crystal & symmetry & system & method & remark & result \\
\hline
a free-standing (111) film of 8 cation layers cut from polar orthorhombic (Pca21) Hf0.5Zr0.5O2 & - & polar axis c, Hf and Zr in alternate planes, in-plane lattice relaxed, with areas as cut, bare & r²SCAN+rVV10 & not checked against measurements; includes the effect of the field from its faces' net charge & energy gained by relaxing the in-plane lattice 2.4 meV per cation \\
gaseous Pd(iPrCp)2 & - & - & ωB97M-V//PBE0-D3(BJ) & a ground state's spin is unsure & ground-state spin multiplicity 3 \\
adsorbed CHCHCH on Cu(111) & - & - & rev-vdW-DF2 & this method missed its lab check & formation energy (against CH4(g) and H2(g)) 4.49 eV \\
gaseous GaCl(NMe3) & - & name: chloro(trimethylamine)gallium & ωB97M-V//ωB97X-D3(BJ) & not checked against measurements; more diffuse functions might bind the anion more; the ion is at best metastable & anion vertical detachment energy 0.00 eV \\
ZnGaInO4 & No. 10 & defect pair of a hydrogen interstitial and a fluorine interstitial (H_i–F_i), ordered cations, spin moment of 1 μB in the +1 charge state and 0 μB in the 0 charge state & HISS & the same atoms are lower as another defect; such values missed their lab check & vertical emission energy if radiative (electron capture at charge +1) 1.50 eV; vertical photoionization energy (hole release from charge +1) 2.54 eV \\
two-atom system of uncharged Na and Lu in free space & - & vs. E_cm, classical scattering on the repulsive part of V(r), lowest state found & scalar-relativistic PBE0 & not checked against measurements & momentum-transfer cross section (at 100 eV) 3.57 Å²; momentum-transfer cross section (at 300 eV) 2.05 Å²; momentum-transfer cross section (at 1000 eV) 1.06 Å²; momentum-transfer cross section (at 3000 eV) 0.530 Å² \\
dissociation of gaseous MoHCl2⁺ into isomerized MoHCl⁺ and atomic Cl & - & - & ωB97M-V//ωB97X-D3(BJ) & not checked against measurements & dissociation energy at 0 K 3.15 eV \\
one Ir atom on free-standing monolayer 1H-WSe2 with one Se vacancy in the upper face & - & - & HSE06+rVV10 on r²SCAN+rVV10 geometries & the same calculation in r2SCAN+rVV10 missed its lab check & binding energy (at its deepest site, against the free atom, positive if bound) 5.80 eV; energy relative to the free atom (at the transition state for passing through) -2.20 eV; energy relative to an adatom on the pristine sheet (at its deepest site) -3.30 eV; energy relative to an adatom on the pristine sheet (at the transition state for passing through) 0.31 eV \\